| compound | space group | case | functional | remark | result |
|---|---|---|---|---|---|
| amorphous In-Ga mixed oxide with a molar In-to-Ga ratio of 3:1 | - | Ga atom (bonded to 5 O; 3.79 Å from the defect) at an O vacancy (charge +2; the missing O was bonded to 2 In and 1 Ga; nearest metals In at 2.1 Å, Ga at 2.4 Å, In at 2.8 Å, In at 3.1 Å and In at 3.5 Å) | HSE06 on r2SCAN geometries | such values missed their lab check; a learned potential made the glass; includes a lasting rearrangement of the glass | quadrupole coupling C_Q of ⁷¹Ga 13.7 MHz |
| the aqueous cleavage of the Ge-F bond of [GeF5-F]²⁻ by water (helped by HF) | - | 3 further explicit waters, etchant at 1 mol/L, dissociative path | PBE0-D3(BJ)/SMD//B3LYP-D4 | this method missed its lab check; the change with temperature is unreliable; continuum solvation is poor at so high a charge | log10 of the Eyring rate per bond in s⁻¹ (80 °C, 1 mol/L of etchant) -0.2 |
| Sn substituting for Ni at the Σ3 (112)[1-10] symmetric tilt grain boundary in CsCl-type NiAl | - | 2.49 at/nm² of solute | r2SCAN + Landauer transport | this method missed its lab check on pure metals' clean boundaries; the solute changed the boundary's structure; may not be converged | specific resistance added to the clean boundary's 0.142 fΩ m²; specific resistance 0.433 fΩ m²; mean electron reflection probability 31.2 %; Landauer conductance per area 0.7211 ×10¹⁵ S/m² |
| H* transfer to an acac ligand of Ir(acac)2* giving Ir(acac)* + Hacac* on Ir(211) | - | Hacac: acetylacetone (enol), acac: acetylacetonate | rev-vdW-DF2 | this method missed its lab check; the path may rise further; a lower path, on which other bonds change too, may exist; the barrier may be far too high, as the path may not begin at the reactant's lowest pose; only an estimate, as no saddle converged | activation barrier from the separately adsorbed reactants 2.08 eV |
| amorphous mixed oxide of indium, gallium and zinc in the atomic proportions 2:3:1 | - | Ga atom (bonded to 4 O; 3.42 Å from the defect) at an O vacancy holding one H (charge +1; as H on metal; the missing O was bonded to 1 In and 2 Ga; nearest metals Ga at 1.8 Å, In at 2.2 Å, Ga at 2.9 Å, Ga at 3.4 Å and Ga at 3.6 Å) | r²SCAN | not checked against measurements; a learned potential made the glass; includes a lasting rearrangement of the glass; without the cell's charged background, about 0.2 eV higher per unit of positive charge; with the core hole its sign may differ | initial-state Ga 1s binding-energy shift (relative to its element's mean in the defect-free film) -0.20 eV; initial-state Ga 1s binding-energy shift (relative to the same atom without the defect) 0.00 eV |
| bare Ru(0001) surface | - | reaction [C2H5S]* + Ru(EtCp)2 → EtCp* + [C2H5S]Ru(EtCp) (Ru(EtCp)2 = bis(ethylcyclopentadienyl)ruthenium) at a full inhibitor layer of diethyl sulfide (bound by Et2S → C2H5S* + C2H5*; 2.5 per nm²), 1.57 nm² periodic slab, gas held at 10 Pa | transition-state theory on r2SCAN+rVV10 | not checked against measurements; from a constrained structure, not a true saddle; with estimated vibrations | log10 of the net rate per site in s⁻¹, ignoring competing reactions (150 °C) -26.2; log10 of the net rate per site in s⁻¹, ignoring competing reactions (250 °C) -20.5; log10 of the net rate per site in s⁻¹, ignoring competing reactions (350 °C) -16.7 |
| Ni5Al3 | Cmmm | interstitial Ni, with the a axis shorter than b | r²SCAN | not checked against measurements | migration volume (along c) 0.7 Å³; Vineyard attempt frequency (along c) 4.5 THz; magnitude of the saddle's imaginary frequency (along c) 3.0 THz |
| baddeleyite-type HfO2 | - | As_Hf, -1 charge state, 1 × 10²⁰ defects per cm³, excluding scattering by free carriers, isotropic average | r2SCAN + T-matrix and Boltzmann transport | this method missed its lab check on dopants that give free carriers; the defect's scattering is probably a little low; the host's anharmonic force constants fit less well than usual | reduction of the lattice thermal conductivity at 300 K 11 %; added thermal resistivity at 300 K 9.0 m K/kW |
| wurtzite ZnO | P63mc | Ni migration by the vacancy mechanism, path: the lowest for long-range travel within one plane, on Zn's site, paired with a vacancy of Zn, charge -2 | r²SCAN | a rival form or path lies close; the supercell may bias an open shell's anisotropy; not checked against measurements | migration barrier at a hydrostatic volume change of -1.5% 0.882 eV; migration barrier at a hydrostatic volume change of +1.5% 1.043 eV; migration barrier at -2% biaxial strain in the (001) plane 0.826 eV; migration barrier at +2% biaxial strain in the (001) plane 1.111 eV; migration barrier at -1% strain under uniaxial stress along [100] in the most favourable orientation 0.885 eV; migration barrier at +1% strain under uniaxial stress along [100] in the most favourable orientation 0.949 eV |
| amorphous MoO3 slab with a surface OH density of 4.1 per nm², modeling the native oxide on molybdenum | - | HfCl4 adsorbed on a full inhibitor layer of butylphosphonic acid (bound by BuPO3H2 + OH* → PC4H10O3* + H2O; 3.4 per nm²), 1.46 nm² periodic slab, gas held at 10 Pa | transition-state theory on r2SCAN+rVV10 | not checked against measurements; a structure isn't fully relaxed; one patch of a glass that a learned potential made; with estimated vibrations | log10 of the equilibrium fractional coverage by the intact molecule, ignoring reactions (250 °C) -1.0 |
| one Ir adatom on unsupported graphene with a hexagonal hexavacancy, one whole carbon ring taken out | - | - | r2SCAN+rVV10 | this method missed its lab check | binding energy (at its deepest site, against the free atom, positive if bound) 8.29 eV; energy relative to bulk Ir (at its deepest site) -0.71 eV; energy relative to an adatom on the pristine sheet (at its deepest site) -7.10 eV |
| polar o-Hf0.25Zr0.75O2 with 6.25% of the cations replaced by Ge | - | zero stress, single Zr23Hf7Ge2O64 SQS cell, homogeneous polarization switching with polar and spacer layers interchanged | HSE06 on r2SCAN+rVV10 geometries | not checked against measurements; the band's highest image may be no saddle; may be too low, as this method's own top may lie elsewhere; another path to the same state is lower | switching barrier 8.8 meV per formula unit |